Simulation summary

## Ti2Si3 [No. 69]
r2SCAN meta-GGA results
bulk modulus B_0: 138 GPa

## Y4AsSe3 [No. 139]
r2SCAN meta-GGA results
bulk modulus B_0: 83 GPa

## PtAsP [No. 198]
r2SCAN+rVV10 results
bulk modulus B_0: 177 GPa

## Ni7PdGe8 [No. 2]
r2SCAN meta-GGA results
bulk modulus B_0: 147 GPa

## AgGe3Te4 [No. 6]
r2SCAN+rVV10 results
bulk modulus B_0: 46 GPa

## SrLaEuNbO6 [No. 2]
r2SCAN meta-GGA results
bulk modulus B_0: 134 GPa

## MgNi3B4O10 [No. 1]
r2SCAN+U results
bulk modulus B_0: 147 GPa

## Hf5BN4 [No. 166]
r2SCAN meta-GGA results
bulk modulus B_0: 251 GPa

## Nd3SbO3 [No. 12]
r2SCAN+rVV10 results
bulk modulus B_0: 97 GPa

## SrSn3S4 [R-3m]
r2SCAN+rVV10 results
bulk modulus B_0: 60 GPa

## TiMoN2 [No. 194]
r2SCAN meta-GGA results
bulk modulus B_0: 323 GPa

## ZnBe3Te4 [R3m]
r2SCAN meta-GGA results
bulk modulus B_0: 56 GPa

## YAlSe3 [No. 14]
r2SCAN meta-GGA results
bulk modulus B_0: 44 GPa

## Hg4ZnS5 [No. 160]
r2SCAN meta-GGA results
bulk modulus B_0: 61 GPa

## Ti3Mo13 [C2/m]
r2SCAN+rVV10 results
bulk modulus B_0: 245 GPa

## Ga4Cr2O9 [No. 165]
r2SCAN+U results
bulk modulus B_0: 235 GPa